Computed values

RPBE predicts that the (110) surface of CrAu4 (space group I4/m) (13.9 Å film) has an E_vac − E_F of 4.39 eV.